When antipolar orthorhombic (Pbca) HfO2 with Y on 9.38% of the cation sites and P on 9.38% of the cation sites (stress-free, one quasi-random Hf26Y3P3O64 cell) is calculated with GGA-PBEsol (remark: not checked against measurements), the energy relative to the monoclinic phase is 60.0 meV per formula unit.